Calculated properties

According to r²SCAN, the Wᵢ defect in monoclinic hafnium dioxide (N↑ − N↓ equivalent to 0 μB at q = +4 and 1 μB at q = +3) (remark: the spin is unsure; this method missed its lab check) has a (+4/+3) CTL above the VBM of 1.63 eV and a (+4/+3) CTL below the CBM of 2.96 eV.

At the r2SCAN+rVV10 level, a shorted capacitor of polar (Pca21) HfO2 (111) between Ru(0001) electrodes (6 cation planes thick, hcp Ru strained to fit the film, abrupt single-domain model, polarization counted from cubic fluorite, with 1/2 F added for each outermost cation at its top interface, polarized toward the top interface, at the interface that the polarization points toward) (remark: not checked against measurements) shows an interfacial Hf–Ru contact density (Hf in the film, Ru in the electrode) of 24.5 per nm², a closest Hf(film)···Ru(electrode) contact of 3.21 Å and a ⟨d⟩ of Hf(film)–Ru(electrode) contacts of 3.58 Å.

According to LAK on r2SCAN+rVV10 geometries, 2H-MoTe2 (P63/mmc) with Re on 3.12% of the Mo sites (4.1×10²⁰ cm⁻³) (bulk layered crystal, periodic array of neutral dopants, at the undoped r2SCAN+rVV10 lattice, site symmetry mm2, no spin-orbit coupling) (remark: not checked against measurements; another form is close in energy, and other methods may prefer it) has a total magnetic moment per dopant of 1 μB, a site-projected magnetic moment of Re of 0.71 μB and a magnetic moment on the ligands of Re of -0.05 μB.

At the level of a mean-field microkinetic model on r2SCAN+rVV10//rev-vdW-DF2 (worse than guessing on published processes), the three-pulse thermal ALD process for NiAl with NiCl₂ first, AlCl₃ second and H₂ third on Al-terminated NiAl(100) (doses: 10 Pa for 2 s then 100 Pa for 10 s then 100 Pa for 10 s, with 5 s purges) (remark: this model missed its lab check; growth may be false or begin too cold, as the functionals may put it too far downhill; growth from the precursor alone may be false; self-limited growth, off the film's composition) shows a net GPC (Al, 100 °C) of 0.0076 atoms/nm², a net GPC (Ni, 100 °C) of 3.8 atoms/nm², a net GPC (Al, 200 °C) of 0.00 atoms/nm², a net GPC (Ni, 200 °C) of 0.87 atoms/nm², a net GPC (Al, 300 °C) of 0.011 atoms/nm² and a net GPC (Ni, 300 °C) of 0.67 atoms/nm².

According to rev-vdW-DF2, the transition state for diffusion of F into the Si-terminated C49-TiSi2(021) surface (axes a < c < b, 1.2 F atoms/nm², between its most stable site up to 2.37 Å deep and that 2.37 to 4.73 Å deep) (remark: the real surface would probably be partly covered by its own adatoms) has a max. host atom displacement of 0.78 Å and an E_strain(host) of 2.14 eV.

At the PBEsol level, the band of the rock of CH3 bonded to N (the 3rd highest in wavenumber of 3 such; 3 modes per cell) at the reacting site after the step O-Mo(NMe2)3* → O-MoH(NMe2)2* + MeN=CH2 (earlier: Mo(NMe2)4 binds at O-H and loses NMe2 as HNMe2) on α-cristobalite SiO2(101) with 4.9 single silanols per nm² (1.6 nm² cell) (remark: such values missed their lab check in r2SCAN+rVV10; the product may have lower forms) shows an intensity-weighted mean harmonic frequency of 1022 cm-1.

According to PBE0-D3(BJ)/SMD//B3LYP-D4, wet-chemical Si-H bond oxidation by aqueous H₂SO₅ in a Si(GeH₃)₃-H cluster representing SiGe (1 mol dm⁻³ preassociated etchant, 3 further water molecules treated explicitly, oxidation in one elementary step) (remark: this method missed its lab check; B3LYP-D4 and ωB97M-V disagree, so the saddle may be misplaced) has a ΔG‡ at 25 °C (maximum rise in G from the reactants or any prior minimum) of 103.2 kJ/mol and a log10 of the reaction rate per bond in 1/s from the Eyring equation at 25 °C with the preassociated etchant complex at 1 M of -5.3.

According to spin-polarized r2SCAN+rVV10 on geometries relaxed without spin, a ferroelectric o-phase (Pca21) ZrO₂ (001) layer between two grounded Ti-terminated TiN (111) contacts (thickness: 10 cation planes, electrodes: TiN (B1) strained to the film, model: abrupt single-domain, P reference: cubic fluorite) (remark: the same calculation in HSE06 missed its lab check; a band edge is near the Fermi level in r2SCAN+rVV10, so carriers may spill into the film; electrons in the film probably pin an interface's barrier) has an electron Schottky barrier height with polarization pointing away from the interface of 0.87 eV, a Schottky barrier for electrons ΦBn (P toward the contact) of 0.21 eV, a p-type Schottky barrier with polarisation pointing away from the interface of 3.57 eV and a hole barrier Φh at the interface with positive bound polarization charge of 4.22 eV.

At the LAK with a full core hole on r2SCAN geometries level, an O atom (neighbours Ga at 1.80 Å (which has 4 O), Ga at 1.81 Å (4 O); 1.99 Å from the defect) at an O vacancy (charge 0; the missing O was bonded to 2 In and 1 Ga; nearest metals In at 1.7 Å, In at 1.7 Å, Ga at 2.6 Å, Ga at 3.1 Å and Ga at 3.3 Å) in amorphous In-Ga-O with In:Ga = 2:1 (broadening = 1 eV, energy calibrated to expt. ZnO peak) (remark: such values missed their lab check; a learned potential made the glass; it may ionize in a larger cell) shows a photon energy at which the O K-edge absorption cross section first reaches 0.25 Mb of 531.70 eV, an O K-edge XAS intensity-weighted average energy (IWAE, 528–548 eV) of 538.54 eV, an oxygen K-edge absorption peak energy (1st of 2 peaks) of 534.6 eV and an energy of the 2nd of 2 maxima in the oxygen K-edge X-ray absorption spectrum of 544.7 eV.

At the LAK on r2SCAN geometries level, an O atom (bonded to 3 In and 1 Ga; to 2 In, 1 Ga and 1 Zn without the defect; 3.73 Å from the defect) at interstitial H (charge -1; as a hydroxyl; nearest metals Ga at 2.5 Å, In at 2.6 Å, In at 2.7 Å, In at 3.0 Å and In at 3.2 Å) in amorphous indium gallium zinc oxide with an atomic ratio of In:Ga:Zn = 2:3:1 (remark: such values missed their lab check; a learned potential made the glass; it may ionize in a larger cell; metals trap two of the electrons, and in HSE06 such forms are almost never as stable as charge +1) shows a ¹⁷O quadrupolar coupling constant C_Q of 2.89 MHz.

At the collision-limit rate theory on r2SCAN-D4//ωB97X-D3(BJ) level, the gas-phase reaction RhCl(PF₃)₂ + H₂O₂ → Rh(OOH)(PF₃)₂ + HCl (remark: the same calculation in ωB97M-V missed its lab check on rates; no saddle was found, and the real rate may be far lower) shows an upper bound on log10(k∞/cm³ molecule⁻¹ s⁻¹) at 100 °C of -12.1, an upper bound on log10(k∞/cm³ molecule⁻¹ s⁻¹) at 200 °C of -11.8, an upper bound on log10(k∞/cm³ molecule⁻¹ s⁻¹) at 300 °C of -11.5 and an upper bound on log10(k∞/cm³ molecule⁻¹ s⁻¹) at 400 °C of -11.3.

At the r2SCAN+rVV10 level, W(NtBu)2(NMe2)2 adsorbed on hydroxylated rutile SnO2(110), with 4.7 terminal OH and 4.7 bridging OH per nm² (molecularly adsorbed at 0.58 per nm²) (remark: the gap nearly closes, so it's sensitive to the cell and method; at best metastable, as a reacted form is lower in r2SCAN+rVV10) shows a surface distortion energy of 0.05 eV, an adsorbate distortion energy of 0.09 eV, an interaction energy of the deformed adsorbate and surface of -1.10 eV and a nonlocal vdW term of the adsorption energy of -0.78 eV.